* H interstitial in low-density amorphous InGaZnO4 (4.75 g/cm³), sample #7 (168 atoms), Fermi level at the CBM, relative to ½H2: hybrid DFT (HSE06) (remark: a learned potential made the glass; not checked against measurements; includes a lasting rearrangement of the glass) most-stable-site formation energy (charge -1, OH plus two adjacent trapped electrons) -0.84 eV